Computed values

chalcopyrite AgGaSe2 (space group I-42d), Rh substituting for Ga, 1 in 10 | r²SCAN+rVV10 | calculated maximum gap around the Fermi energy 0.461 eV | calculated highest occupied to lowest unoccupied eigenvalue gap 0.000 eV [experiment: undoped AgGaSe2 (I-42d): band gap 1.81 eV (298 K, direct)]